First-principles data

formula; case; theory; remark; smallest bond length d(N–Ti) [Å]; max. N-Ti bond distance [Å]; interatomic distance of the N-Si bond (substrate to adsorbate) [Å]
clean TiN(100) slab; "surface N atom (bonded to 5 Ti, and to Si of the adsorbate; level with the adsorbate-free surface's top heavy atom; one of 2 alike) beside reacted trisilylamine (rearranged), coverage 0.86 per nm²"; r2SCAN+rVV10; other products may be lower; 2.11; 2.22; 1.89